Calculated properties

Task: estimate the DFT-r2SCAN result for O6Pt2Ti (Pnn2).
Answer: lattice thermal conductivity in its best direction at 300 K by the Boltzmann equation in r2SCAN 32.70 W/(m K)

Q: What does r2SCAN+U give for Ni9O14 (P-1)?
A: The calculated least direct gap is 0.89 eV.

Task: estimate the r2SCAN+U result for cubic RbNiF3 (Pm-3m).
Answer: shear modulus 47 GPa and Young's modulus 120 GPa

Task: estimate the r2SCAN+rVV10 result for cubic boron arsenide (3 1 1) (F-43m) (remark: may be polar).
Answer: surface energy 2.14 J/m2

Task: estimate the r2SCAN, Reuss's bound at 300 K result for Cu9MgSn2 (P-4m2).
Answer: Reuss bulk modulus at 300 K by r2SCAN 112.0 GPa

Q: What does DFT-r2SCAN give for AlCu2GaSe4 (1 0 2) (I-4)?
A: The surface energy is 0.51 J/m2.

Task: estimate the DFT-r2SCAN result for Ni2O3Zn (P-3m1).
Answer: density 6.90 g/cm³, energy above competing phases 45 meV/atom and cohesive energy 4.50 eV/atom

Q: What does r2SCAN+U, under hydrostatic pressure give for MoO4Zn3 (P42/mmc)?
A: The bulk modulus under hydrostatic pressure is 142 GPa.